First-principles data

Task: estimate the DFT (PBEsol) result for Cr3Fe2Al6 (Immm).
Answer: Cr–neighbour distance averaged over the 8 closest atoms 2.539 Å

Task: estimate the r2SCAN meta-GGA result for V4Cr5 (C2/m).
Answer: Cr–neighbour distance averaged over the 8 closest atoms 2.486 Å